First-principles data

amorphous Ga-Zn oxide (Ga:Zn = 1:2), Ga atom (bonded to 4 O at 1.80 to 1.91 Å), defect-free, quenched sample 1 by r2SCAN (remark: such values missed their lab check; a learned potential made the glass) → C_Q (e²qQ/h) of ⁷¹Ga 17.9 MHz, quadrupolar asymmetry 0.51
hydroxylated m-HfO2(-111) with terminal and bridging OH coverages of 2.3 and 2.3 nm⁻², surface Hf atom (bonded to 6 O, and to Cl of the adsorbate; 1.5 Å below the adsorbate-free surface's top heavy atom; one of 2 alike) beside reacted SiCl2 (split into ClSi (on Hf and O) and Cl (on Hf)), at a coverage of 0.76/nm² by HSE06 ΔSCF on r2SCAN+rVV10 geometries (remark: its lab check passed, but had no case like this; other products may be lower; less sure for a transition metal in a compound) → Hf 4f7/2 BE shift from the substrate signal 0.09 eV
otherwise bromine-terminated Si(001) 2x1 surface, reaction PH3(g) → PH2* + H* (dissociative adsorption) at the two atoms of one dimer (bare Si and bare Si), in-plane supercell area 2.36 nm² by transition-state theory on r2SCAN+rVV10 (remark: this method missed its lab check on barriers) → log k (base 10, s⁻¹) referenced to the adsorbed state, T = 400 °C 8.3, log k (base 10, s⁻¹) referenced to the adsorbed state, T = 600 °C 9.3, log k (base 10, s⁻¹) referenced to the adsorbed state, T = 800 °C 9.9, log k (base 10, s⁻¹) referenced to the adsorbed state, T = 1000 °C 10.4
hydroxylated (0001) slab of wurtzite ZnO (bridging OH: 5.6 nm⁻²), N atom (in C6H18N3Zr; bonded to 2 C and Zr, and to Zn of the surface; one of 2 alike) of the adsorbed product of the step O-H* + Zr(NMe2)4 → O-Zr(NMe2)3* + HNMe2, at a coverage of 0.92/nm² by HSE06 ΔSCF on r2SCAN+rVV10 geometries (remark: its lab check passed, but had no case like this; the slab has an unscreened polarization field; the slab's own field lowers the top's lines by roughly 0.2 eV against the substrate's; the product may have lower forms) → N 1s core-electron binding energy (CEBE) from the adsorbate-free substrate's vacuum level on a scale anchored to one measured line 400.90 eV
3C-SiC (F-43m), silver atom occupying a silicon lattice site, charge state 0, 3 unpaired spins, defect concentration 1e20 cm⁻³ by r2SCAN + T-matrix and Boltzmann transport (remark: this method missed its lab check; leaves out scattering by the defect's spin or reorientation; may not be converged in the phonon mesh) → reduction in lattice thermal conductivity at 300 K 60 %, additional thermal resistivity at 300 K 2.9 m K/kW
(2×2)-O_fcc/Ir(111) at θ_O = 0.25, Br atom (bonded to Ir of the surface; one of 2 alike) of reacted Br2 (split into 2 × Br (on Ir)), at a coverage of 0.98/nm² by RPBE ΔSCF on r2SCAN+rVV10 geometries (remark: other products may be lower) → Fermi-referenced Br 3d5/2 XPS binding energy calibrated to a single measured peak 67.50 eV
Mg2Ir5GaB2 (P4/mbm), r2SCAN structure by LAK → average carrier speed at the Fermi level 7.45 ×10⁵ m/s
shorted FeCAP made of (001)-oriented Pca21 Hf0.5Zr0.5O2 and Pt(110) electrodes, 8 cation planes thick, ordered alloy, fcc Pt strained to fit the film, abrupt single-domain model, polarization counted from cubic fluorite, at the interface that the polarization points away from by r2SCAN+rVV10 (remark: not checked against measurements; the electrode is strained by up to 5.7%; an electrode reconstructed) → number of contacts per unit area between film Zr and electrode Pt atoms 7.6 per nm², minimum distance between Zr in the film and Pt in the electrode 2.96 angstrom, average length of interfacial contacts between Zr atoms of the film and Pt atoms of the electrode 3.34 angstrom